BaRuPF (P4/nmm) / HSE06 hybrid DFT / computed bandgap energy 0.00 eV
Ca2GeN2 (P42/mbc) / r2SCAN meta-GGA / ε′(633 nm) 6.7 / ε2 at 633 nm 1.8